DFT results

formula; method; n-type Schottky barrier [eV]
lanthanum(111) deposited on Sr-terminated orthorhombic perovskite-type strontium hafnate (010); r2SCAN+rVV10 with HSE06 band edges; 1.12